DFT results

When W₂YLaN₆ (space group Amm2, #38) is calculated with r2SCAN+rVV10 (remark: doubtful: it includes the strain energy of another functional's geometry), the E_form is -1.21 eV/atom.

We ran BEEF-vdW on Nb2WTiSi4 (space group Pmm2) and found that its E_form is -0.29 eV/atom.

When ordered In₀.₅Al₀.₅Se (space group C2/m, #12) is calculated with TPSS (remark: doubtful: it includes the strain energy of another functional's geometry), the E_form is -0.66 eV/atom.

When Sr₂SiGeO₆ (space group P2₁, #4) is calculated with LDA (remark: doubtful: it includes the strain energy of another functional's geometry), the E_form is -2.96 eV/atom.

We ran HSE06 on Lu₃SeP₂ (space group Immm, #71) and found that its E_form is -1.86 eV/atom.

We ran MS-PBEl on RuFrF₆ (space group R3̄, #148) and found that its E_form is -2.07 eV/atom.

When AgNaTe (space group P4/nmm, #129) is calculated with r²SCAN, the E_form is -0.66 eV/atom.

When ZnAgSbO₄ (space group I4̄, #82) is calculated with TPSS (remark: doubtful: it includes the strain energy of another functional's geometry), the E_form is -0.95 eV/atom.

We ran LDA on ZnMnHg₂S₂Se₂ (space group P1, #1) (remark: doubtful: it includes the strain energy of another functional's geometry) and found that its E_form is -0.40 eV/atom.

When Nb₂Ta₂Hf₄SiGe₃ (space group C2, #5) is calculated with PET-OMat-S (machine-learned potential), the E_form is -0.61 eV/atom.

We ran rev-vdW-DF2 on AuRbClF₂ (space group C2/m, #12) and found that its E_form is -1.57 eV/atom.

We ran HSE06 on Hg₄BeSe₅ (space group I4̄, #82) and found that its E_form is -0.42 eV/atom.

When TiNb2CN2 (space group Amm2) is calculated with HSE06 (remark: doubtful: it includes the strain energy of another functional's geometry), the E_form is -0.94 eV/atom.

We ran PBEsol on NiIrMnTa (space group Pmmm, #47) and found that its E_form is -0.37 eV/atom.

When GaTi₄SiN₂ (space group P6̄m2, #187) is calculated with HSE06 (remark: doubtful: it includes the strain energy of another functional's geometry), the E_form is -1.29 eV/atom.

We ran AM05 on TiCu₄Te₄ (space group I4̄2m, #121) and found that its E_form is -0.10 eV/atom.

When SnCdAg (space group I4mm, #107) is calculated with HSE06, the E_form is 0.05 eV/atom.

We ran LDA on Pb₂Sn₄SeTe₅ (space group P3m1, #156) (remark: doubtful: it includes the strain energy of another functional's geometry) and found that its E_form is -0.35 eV/atom.

We ran r²SCAN on RbCs₃TeHI (space group I4mm, #107) and found that its E_form is -1.12 eV/atom.

When Al₇Ag (space group P2/m, #10) is calculated with HSE06, the E_form is 0.00 eV/atom.

When MnNb₂Hf (space group Immm, #71) is calculated with HSE06, the E_form is 0.31 eV/atom.

When Al3RhGa2 (space group Immm) is calculated with MACE-MPA-0 (machine-learned potential), the E_form is -0.28 eV/atom.

We ran SCAN+rVV10 on Ag₂LaMg₂ (space group I4/mmm, #139) and found that its E_form is -0.32 eV/atom.

We ran MS-PBEl on PdRuNb (space group P6₃/mmc, #194) and found that its E_form is -0.24 eV/atom.